First-principles data

Calculations on Hg₂Na₂TeSe (C2/m, #12) with r²SCAN yield a unit-cell parameter a of 18.84 Å, a cell length b of 5.554 Å, a lattice parameter c of 7.709 Å, a theoretical density of 5.818 g/cm^3, an average nearest-neighbor distance ⟨dNN⟩ of 2.686 Å and an angle β between the conventional lattice vectors a and c of 112.3 deg.